Computed values

crystal, space group, case, functional, remark, result
ordered SnSe0.5S1.5, R-3m, "(0001) plane strained biaxially by +2.4%, remaining dimensions unchanged", MACE-MPA-0 (machine-learned potential), -, "energy relative to the unstrained cell 7.662 meV/atom; mean in-plane stress, positive in tension 1.934 GPa"
Ga1 In3 N5 Y1, R3m, cell parameters taken from ScIn3GaN5, r2SCAN meta-GGA, without LO-TO splitting, highest zone-center phonon frequency 711 cm-1
C1 Ga1 Hf1 Nb1, P-3m1, -, optB88-vdW, -, density of states within about 0.2 eV of the Fermi level 0.298 states/eV per atom
B1 In2 Ir2, Immm, at 4.5 gigapascals, DFT-LDA, -, volume 15.1 Å³/atom
barium digermanide, R-3m, -, HSE06 hybrid DFT, -, density of states within about 0.2 eV of the Fermi level 0.145 states/eV per atom
NiCu5, P-6m2, -, GGA-PBEsol, -, formation energy 0.02 eV/atom
Co1 O2 Sn1, P63/mmc, cell parameters taken from CrSnO2, r2SCAN meta-GGA, without LO-TO splitting, highest zone-center phonon frequency 532 cm-1
Cu1 Ni1 Te1, F-43m, "(001) plane strained biaxially by -3%, remaining dimensions unchanged", DFT-LDA, -, "density of states within about 0.2 eV of the Fermi level 0.460 states/eV per atom; mean Fermi velocity 6.508 10⁵ m/s; energy relative to the unstrained cell 26.52 meV/atom; mean in-plane stress, positive in tension -9.610 GPa"
Cd1 Zr2, I4/mmm, -, r2SCAN meta-GGA, -, volume 22.3 Å³/atom
Ti3CoRh2, P4/mmm, -, r2SCAN meta-GGA, doubtful, density 7.901 g/cm³; mean distance to the nearest neighbour 2.630 Å; lattice constant a 2.975 Å; lattice constant c 9.697 Å; mean distance from the Co site to its 8 nearest neighbours 2.589 Å
NaGeP, R3m, -, r2SCAN meta-GGA, -, mean electron effective mass 0.29 m_e
Al4 In1 N4 Sb1, R3m, -, r2SCAN meta-GGA, -, formation energy -0.86 eV/atom